Computed values

PBEsol predicts that Nb2Mo5 [C2/m, no. 12] has a density of states within about 0.2 eV of the Fermi energy of 0.522 states/eV per atom.
HSE06 predicts that NbTaCo3Ir [R3m, no. 160] (remark: doubtful; without LO-TO splitting) has a top zone-centre optical mode of 381 1/cm.